{"compound": "BaInN", "space_group": "P4/nmm", "method": "r2SCAN", "cell length a [Å]": 4.105, "length of lattice vector c [Å]": 8.538, "density ρ [g/cm^3]": 6.142, "average nearest-neighbor distance ⟨d_NN⟩ [Å]": 2.303, "mean interatomic distance between barium and its 5 nearest neighbouring atoms [Å]": 2.883}
{"compound": "ordered Ca2Mg0.5Zn0.5O3", "space_group": "C2/m, No. 12", "method": "HSE06", "bulk modulus B [GPa]": 130}
{"compound": "Ga4InMgS8", "space_group": "F-43m, No. 216", "method": "r2SCAN", "average volume per atom [Å3/atom]": 20.1}
{"compound": "K3NaN4Cl2", "space_group": "Cm", "method": "r2SCAN", "cell length a [Å]": 14.56, "unit-cell parameter b [Å]": 4.102, "length of lattice vector c [Å]": 7.312, "density ρ [g/cm^3]": 2.041, "average nearest-neighbor distance ⟨d_NN⟩ [Å]": 2.104, "lattice parameter β (conventional cell) [degrees]": 95.38}
{"compound": "AgMg3Ba2", "space_group": "R-3m, No. 166", "method": "N12", "theoretical band gap [eV]": 0.00}
{"compound": "RuNb3", "space_group": "Pm-3n, No. 223", "method": "optB88-vdW", "density of states within about 0.2 eV of the Fermi energy [states/eV per atom]": 0.757}
{"compound": "titanium(IV) selenide", "space_group": "Pbcn, No. 60", "system": "-2.4% biaxial strain in the (001) plane, other dimensions held", "method": "r2SCAN", "remark": "doubtful", "density of states within about 0.4 eV of the Fermi energy [states/eV per atom]": 0.376}
{"compound": "CaRuCu2", "space_group": "R3m", "method": "r2SCAN+rVV10", "enthalpy of formation [eV atom⁻¹]": 0.21}
{"compound": "Ga3RhY3Si2", "space_group": "P-62m, No. 189", "method": "SevenNet-0 (machine-learned potential)", "bulk modulus B [GPa]": 86}
{"compound": "Sc2ZnO4", "space_group": "R3m", "method": "r2SCAN-L", "m_e* [m_0]": 0.83}
{"compound": "ScInPbI6", "space_group": "P312", "method": "OFR2", "enthalpy of formation [eV atom⁻¹]": -1.11}
{"compound": "Mg4PdAl", "space_group": "I422", "method": "BLYP+SOC", "theoretical band gap [eV]": 0.00}
{"compound": "NiPt2Co", "space_group": "P4/mmm, No. 123", "method": "HSE06", "remark": "doubtful: the run may have ended in a false, metastable or unconverged electronic or spin state", "density of states within about 0.2 eV of the Fermi energy [states/eV per atom]": 0.419, "spin polarization P close to the Fermi level [%]": -55.25, "largest atomic spin magnetic moment [μ_B]": 2.425}
{"compound": "chalcopyrite CuBS2", "system": "+2.25% biaxial strain in the (100) plane, other dimensions held", "method": "r2SCAN", "frequency of the lowest Γ-point optical mode (negative values denote imaginary frequencies) [cm^-1]": 99.30, "relative permittivity ε_r (electronic contribution, averaged over directions)": 7.724, "mean long-wavelength refractive index": 2.779}
{"compound": "Sr6N2BiSb", "space_group": "Fm-3m, No. 225", "method": "GLLB-SC", "m_e* [m_0]": 0.25}
{"compound": "AlCd2KSe4", "space_group": "I-4, No. 82", "system": "at 2 GPa", "method": "r2SCAN", "average volume per atom [Å3/atom]": 28.7}